Simulation summary

luzonite Ga0.75Al0.25As (#215), Re on the Ga site, ordered phase of the alloy, optimal growth conditions for incorporation, chemical potentials of 0 eV (Re) and -0.75 eV (Ga) relative to their elemental references
functional: r²SCAN with HSE06 band edges
remark: not checked against measurements
formation energy with Fermi level at valence band top (charge +2): 2.03 eV
formation energy with Fermi level at valence band top (charge +1): 2.06 eV
formation energy with Fermi level at valence band top (charge 0): 2.53 eV
formation energy with Fermi level at valence band top (charge -1): 4.16 eV
formation energy with Fermi level in mid gap: 2.53 eV